| formula | system | theory | remark | result |
|---|---|---|---|---|
| α-cristobalite SiO2(101) with 4.9 single silanols per nm² | etch step (*O)3SiF + HF(g) + MeOH(g) → (*O)2SiF2 + *OH + CH3OH(g) (HF breaking the Si-O back bond, with MeOH as the proton's relay), 1.63 nm² cell | HSE06-D3(BJ)//r²SCAN+rVV10 | - | computed HOMO–LUMO gap of the thin slab before the step, including surface states 7.75 eV; highest occupied orbital energy of the initial slab on the absolute vacuum scale -9.15 eV; lowest unoccupied level of the slab relative to the vacuum level before reaction -1.40 eV; computed post-step slab gap (thin slab, incl. surface states, free of gaseous products) 7.57 eV; top of the slab's occupied states relative to vacuum at the end of the step, with any evolved gas removed -9.19 eV; bottom of the slab's unoccupied states relative to vacuum at the end of the step, with any evolved gas removed -1.62 eV |
| Cl-covered Si(111) | reaction AsH3(g) + Cl* → AsH2* + HCl(g) (exchange with a surface group; the two bonds swap partners) at a surface Si atom, 1.15 nm² cell | HSE06-D3(BJ)//r²SCAN+rVV10 | its k-points omit Γ, so the gap may be too wide | computed HOMO–LUMO gap of the thin slab before reaction (including surface states) 1.62 eV; top of the slab's occupied states referenced to vacuum before the step -6.32 eV; slab LUMO energy relative to vacuum before the reaction step -4.70 eV; computed band gap E$_g$ of the thin slab with surface states at the transition-state geometry 1.64 eV; computed E$_{LUMO}$ − E$_{HOMO}$ of the thin slab after the step (surface states counted, any volatile product removed) 1.62 eV; highest occupied orbital energy E$_{HOMO}$ of the reacted slab (vacuum level at zero, any gaseous product desorbed) -6.14 eV |
| β-Si3N4(0001) with 6.0 NH2 and 6.0 NH per nm² | etch step (*N)2Si(OH)2 + H2O(g) → (*N)Si(OH)3 + *NH (H2O breaking the Si-N back bond, with a neighbouring group of the surface as the proton's relay; once the site has reacted with 1 H2O; the site also has a dative bond to *NH2), 1.50 nm² cell | HSE06-D3(BJ)//r²SCAN+rVV10 | other bonds change too | computed energy gap E$_g$ of the thin slab with its surface states after reaction, before product desorption 4.30 eV |